La3Si2 (P4/mbm): calculated and measured properties

### Lattice constant c
| source | value | notes |
|---|---|---|
| DFT-LDA | 4.325 Å | calculated |
| r2SCAN meta-GGA | 4.474 Å | calculated |
| vdW-DF2 | 4.593 Å | calculated |
| rVV10 | 4.474 Å | calculated |
| PBE0 | 4.489 Å | calculated |
| r2SCAN0 | 4.482 Å | calculated |
| r2SCAN+rVV10 | 4.446 Å | calculated |
| DFT (PBE) | 4.443 Å | calculated |
| DFT (PBEsol) | 4.366 Å | calculated |
| r2SCANh | 4.478 Å | calculated |
| HSEsol | 4.416 Å | calculated |
| HSE06 hybrid DFT | 4.464 Å | calculated |
| optB88-vdW | 4.439 Å | calculated |
| SCAN | 4.456 Å | calculated |
| measured | 4.5 Å | - |

### Density
| source | value | notes |
|---|---|---|
| DFT (PBEsol) | 5.869 g/cm³ | calculated |
| DFT-LDA | 6.006 g/cm³ | calculated |
| r2SCAN+rVV10 | 5.63 g/cm³ | calculated |
| DFT (PBE) | 5.62 g/cm³ | calculated |
| r2SCAN meta-GGA | 5.55 g/cm³ | calculated |
| measured | 5.633 g/cm³ | X-ray |

### Lattice constant a
| source | value | notes |
|---|---|---|
| rVV10 | 7.977 Å | calculated |
| MS2 | 7.898 Å | calculated |
| r2SCAN0 | 7.975 Å | calculated |
| DFT (PBE) | 7.93 Å | calculated |
| DFT (PBEsol) | 7.829 Å | calculated |
| PBE0 | 7.931 Å | calculated |
| DFT-LDA | 7.77 Å | calculated |
| HSE06 hybrid DFT | 7.931 Å | calculated |
| revPBE+D3 | 7.802 Å | calculated |
| r2SCANh | 7.967 Å | calculated |
| r2SCAN+rVV10 | 7.924 Å | calculated |
| r2SCAN meta-GGA | 7.937 Å | calculated |
| HSE06+D3 | 7.794 Å | calculated |
| optB88-vdW | 7.922 Å | calculated |
| measured | 7.87 Å | - |